Calculated properties

| crystal | method | remark | result |
|---|---|---|---|
| Ni₂Si/O-terminated diamond(100) Schottky junction | r²SCAN | - | specific interface energy γi -1.20 J/m^2 |
| bilayer with GeS on top of SnSb₂Te₄ | r2SCAN+rVV10 | - | binding energy per unit area 17.71 meV/Å²; interfacial distance 3.359 Å; interlayer dipole step 0.043 eV |
| V₂C(010) [Pbcn] with a NiSi₂(111) [Fm3̄m] overlayer | r2SCAN+rVV10 | - | separation work 3.90 J/m^2; shortest interatomic distance across the interface 1.86 Å; contact potential Vc 1.10 eV |
| GaN/In0.0625Al0.75Ga0.1875N on GaN(0001) | HSE06 + spin-orbit coupling | this method failed a lab check: barrier for holes | Ev(GaN) - Ev(In₀.₀₆₂₅Al₀.₇₅Ga₀.₁₈₇₅N) 0.435 eV |
| Pt₂B(101̄0) [P6₃/mmc]/AlInP₂(100) [P4̄m2] [zincblende (110)] | r2SCAN+rVV10 with HSE06 band edges | this method failed a lab check: a barrier's change between two metals on one substrate | n-type barrier height 1.36 eV; p-type barrier height 0.83 eV |
| In₀.₃₇₅Ga₀.₆₂₅As₀.₅₆₂₅Sb₀.₄₃₇₅/AlSb, (001) orientation, at the in-plane lattice constant of GaSb | HSE06 + spin-orbit coupling | - | Ec(AlSb) - Ec(In₀.₃₇₅Ga₀.₆₂₅As₀.₅₆₂₅Sb₀.₄₃₇₅) 1.014 eV; Ev(In₀.₃₇₅Ga₀.₆₂₅As₀.₅₆₂₅Sb₀.₄₃₇₅) - Ev(AlSb) 0.225 eV; computed Eg(In₀.₃₇₅Ga₀.₆₂₅As₀.₅₆₂₅Sb₀.₄₃₇₅) 0.216 eV; computed Eg(AlSb) 1.456 eV |
| MoN(101̄1) [P6₃mc] with a TiSi₂(111) [Fddd] overlayer | r2SCAN+rVV10 | - | separation work 2.77 J/m^2; shortest interatomic distance across the interface 1.74 Å; contact potential Vc 0.72 eV |
| C2/m CuAl(001) on Pnma Sb2Se3(100) | r2SCAN+rVV10 | this method failed a lab check: work of separation | separation work 0.98 J/m^2 |
| Cu(001) on WO3(001) (monoclinic tungsten trioxide structure) | r2SCAN+rVV10 with HSE06 band edges | - | n-type barrier height 0.27 eV |
| Ti₃Pt/Ge(111) Schottky junction | r²SCAN | - | specific interface energy γi 0.29 J/m^2 |
| AlInP₂(100) [P4̄m2] [zincblende (110)] on Si(110) [Fd3̄m], fit 3 | HSE06 | not checked against measurements | Ev(AlInP₂) - Ev(Si) -0.54 eV; Ec(AlInP₂) - Ec(Si) 0.52 eV |
| Nb₂Se(100) [C2/m]/SrSb₂O₆(112̄0) [P3̄1m] | r2SCAN+rVV10 with HSE06 band edges | this method failed a lab check: a barrier's change between two metals on one substrate | n-type barrier height 0.58 eV; p-type barrier height 4.28 eV |
| CuZn(110)/X2 oxyorthosilicate-structured Y₂SiO₅(001) interface | r2SCAN+rVV10 | - | film–substrate separation 2.44 Å |
| TeO₂(100) [P4₁2₁2] with a GaAs(111)B [F4̄3m] overlayer | r2SCAN+rVV10 | - | separation work 0.95 J/m^2; shortest interatomic distance across the interface 1.82 Å; dipole potential step across the interface 0.92 eV |
| Ti(0001)/antifluorite-structured Li₂O(110) interface | r2SCAN+rVV10 with HSE06 band edges | - | n-type barrier height 2.23 eV |
| TiN/AlGaSb₂(110) Schottky junction | r²SCAN | - | specific interface energy γi 1.61 J/m^2 |
| IrGe₄(101̄1) [P3₁21] with a Zr₃Al₃C₅(0001) [P6₃/mmc] overlayer | r2SCAN+rVV10 | - | separation work 2.09 J/m^2; shortest interatomic distance across the interface 2.42 Å; contact potential Vc -1.87 eV |
| Pt₅Se₄(001) [P2₁/c] with a HfB₂(101̄1) [P6/mmm] overlayer | r2SCAN+rVV10 | - | separation work 1.89 J/m^2; shortest interatomic distance across the interface 2.13 Å; contact potential Vc -0.98 eV |
| Tl(0001)/zinc blende-structured BAs(110) interface | r2SCAN+rVV10 | - | film–substrate separation 2.44 Å |
| CoSn₂(101) [I4/mcm] with a Nb₃Au(110) [Pm3̄n] overlayer | r2SCAN+rVV10 | - | separation work 3.19 J/m^2; shortest interatomic distance across the interface 2.52 Å; contact potential Vc -0.28 eV |
| bilayer with W₀.₅Mo₀.₅Se₂ on top of WTe₂ | HSE06 with r2SCAN's spin-orbit shift | - | computed Eg(WTe₂) 1.139 eV; computed Eg(Mo₀.₅W₀.₅Se₂) 1.759 eV |
| BaSn0.75Ti0.25O3/SrSnO3 on LaInO3(001) | a dielectric-dependent hybrid + spin-orbit coupling | this method failed a lab check: barrier for electrons | Ec(SrSnO₃) - Ec(BaSn₀.₇₅Ti₀.₂₅O₃) -0.504 eV |
| Pd(100) [Fm3̄m] with a BN(110) [F4̄3m] overlayer | r2SCAN+rVV10 | this method missed its lab check | bulk static εzz of the film material (z along the film normal) 6.94; high-frequency relative permittivity ε∞ of the film's bulk crystal along the interface normal 4.47 |
| AlAs(110) [F4̄3m] with a Co₂FeAl(110) [Fm3̄m] overlayer | r2SCAN+rVV10 | this method failed a lab check: work of separation | separation work 2.44 J/m^2 |
| Sc₂Se₃(001) [Fddd] with a ZrRh₃(110) [Pm3̄m] overlayer | r2SCAN+rVV10 | this method failed a lab check: work of separation | separation work 2.43 J/m^2 |
| GaSb(110) [F4̄3m] on ZrO₂(100) [P4₂/nmc] | r2SCAN+rVV10 with HSE06 band edges | - | Ev(GaSb) - Ev(ZrO₂) 3.88 eV; Ec(GaSb) - Ec(ZrO₂) -1.20 eV |
| P42/mnm RuO2(100) on P63/mmc Sc2O2S(0001) | r2SCAN+rVV10 | - | shortest interatomic distance across the interface 1.96 Å; dipole potential step across the interface 0.87 eV |
| amorphous Si0.8Ta0.2O1.28N0.55 on GaN | r²SCAN | a learned potential made the glass | density of the insulating layer 3.555 g/cm^3; ε∞ of the gate dielectric 2.974 |
| HfC/H-terminated diamond(100) Schottky junction | r2SCAN with HSE06 band edges | this method failed its lab check | n-type barrier height 4.85 eV; p-type barrier height 0.44 eV |
| a-SiO₂/largely crystalline HfO₂ stack with a dipole layer of 50% Dy/50% In oxide, 3.6×10¹⁴ cations cm⁻² | r²SCAN | a learned potential made the glass; this method failed its lab check | threshold voltage shift -0.118 V; thickness increase 1.264 Å; relative energy per cation (crystalline oxide = 0) 0.205 eV |
| Zn(0001)/orthorhombic perovskite-structured SrHfO₃(001) interface | r2SCAN+rVV10 with HSE06 band edges | - | n-type barrier height 1.94 eV |
| Ge0.28125Si0.71875/Ge0.5Si0.5, (110) orientation, at the in-plane lattice constant of Ge0.5Si0.5 | HSE06 + spin-orbit coupling | - | Ec(Si₀.₅Ge₀.₅) - Ec(Si₀.₇₁₈₇₅Ge₀.₂₈₁₂₅) 0.135 eV; Ev(Si₀.₇₁₈₇₅Ge₀.₂₈₁₂₅) - Ev(Si₀.₅Ge₀.₅) -0.136 eV; computed Eg(Si₀.₇₁₈₇₅Ge₀.₂₈₁₂₅) 0.993 eV; computed Eg(Si₀.₅Ge₀.₅) 0.991 eV |